First-principles data

With rev-vdW-DF2, we obtain for the reaction RuO(PhEt)* → Ru(PhEt)* + O* on Ru(10-15) (PhEt: ethylbenzene) (remark: the barrier may be too low, as DFT didn't follow the whole path) a Ru-O distance in the transition state (breaking bond) of 2.32 Å, a magnitude of the transition state's imaginary frequency (rigid slab) of 96 cm-1, a net Bader charge on the adsorbate in the transition state of -0.84 e and a zero-point correction to the forward barrier of 0.00 eV.